DFT results

Compound; Space group; System; Method; Result
ordered Hf0.75Zr0.25; Pm-3m, cubic; -; DFT (PBEsol); "lowest zone-center optical phonon frequency (negative if imaginary) 87.73 cm-1; λ 1.120; electronic mean free path ℓ at 300 K 2.199 nm"
WPdPt; Cmcm, orthorhombic; under biaxial strain of +1.2% in the (100) plane; PET-MAD-S 1.6 (machine-learned potential); lowest zone-center optical phonon frequency (negative if imaginary) 71.88 cm-1